Calculated properties

At the r2SCAN meta-GGA level, wurtzite AlN alloyed with Ca and Si at 16.7% and 16.7% of the cation sites, respectively (fully relaxed, single Al32Ca8Si8N48 SQS, single domain) (remark: the same calculation in r2SCAN+rVV10 missed its lab check) shows a d31 of -2.3 pm/V and a d15 of -3.7 pm/V.
According to DFT-LDA, polar orthorhombic ZrO2 (space group Pca2_1) with 9.38% of the cations replaced by Y and 9.38% by V (0 GPa, Zr26Y3V3O64 quasirandom supercell, single configuration, single domain, 1-axis on the long axis, 3-axis on the polarization vector as defined from cubic fluorite) (remark: not checked against measurements; uncertain, as one strain is very soft) has a d31 of 0.6 pm/V, a d32 of -3.6 pm/V, a d15 of -2.3 pm/V and a d24 of 12.8 pm/V.